## Li$_{2}$TiTeO$_{6}$ [P2/c, no. 13]
r2SCAN results
theoretical Kane energy E$_{P}$ of the lowest direct interband transition: 0.00 eV

## hexagonal La$_{2}$O$_{3}$ [P$\bar{3}$m1, no. 164]
r2SCAN results
theoretical Kane energy E$_{P}$ of the lowest direct interband transition: 0.10 eV

## tetradymite-type Sb$_{2}$Te$_{2}$Se
r2SCAN results
theoretical Kane energy E$_{P}$ of the lowest direct interband transition: 0.93 eV

## NiGeTeO$_{6}$ [P4$_{2}$nm, no. 102], gap: HSE06, wavelength: 413, thickness: 200
r2SCAN+U results
theoretical Kane energy E$_{P}$ of the lowest direct interband transition: 0.00 eV